Ta3MoFe8 [R3m, no. 160] by r2SCAN => V/N 13.3 Å³ per atom